1. Hf1 S3 [P21/m, No. 11], As-on-S substitution, site 2e at 0.03 0.25 0.83: r2SCAN+rVV10 with HSE06 band edges charge-state transition level (0/−1) referenced to the VBM 1.32 eV, charge-state transition level (0/−1) under the CBM 0.65 eV